Compound & Space group & System & Functional & Remark & Calculated E_g [eV] \\
\hline
Al4SeS3H4 & No. 1 & - & r2SCAN+D3(BJ) & - & 2.27 \\
TiTaGaC & No. 164 & lattice fixed to that of HfTaGaC & OFR2 & - & 0.00 \\
half-Heusler TiPtGe & No. 216 & at 3 GPa & GW (G0W0 from HSE06) & - & 1.48 \\
ScTa2Ru3 & No. 123 & - & OFR2 & - & 0.00 \\
Ta7Mo & No. 123 & - & HSE06 hybrid DFT & - & 0.00 \\
Sc4AgAl3 & I4/mmm & - & r2SCAN-L & - & 0.00 \\
ordered Sn1.5Si1.5N4 & No. 166 & - & r2SCAN meta-GGA & - & 1.84 \\
InAl3As4 & Amm2 & on the lattice of InAl3P4 & M11 & - & 5.78 \\
AlBAs2 & No. 115 & uniaxial [001] strain of +0.8% & HSE06 hybrid DFT & - & 1.33 \\
SrEuIr4Ge4 & No. 65 & - & HISS & - & 0.00 \\
Ba2LuTaO6 (barium lutetium tantalate) & No. 225 & - & WC & doubtful: the cell's symmetry or starting geometry may have kept it from a lower structure & 3.42 \\
Mg5ZnO6 & P-3m1 & at 10 GPa & r2SCAN meta-GGA & - & 4.67 \\
YZrIr2Al & F222 & - & HSE06 hybrid DFT & - & 0.00 \\
BeZnTe2 & R3m & +2.4% biaxial strain in the (0001) plane & HSE06 hybrid DFT & - & 2.74 \\
W3Ru & Immm & - & r2SCAN+SOC & - & 0.00 \\
V4GaC2As & P-6m2 & - & optB88-vdW & - & 0.00 \\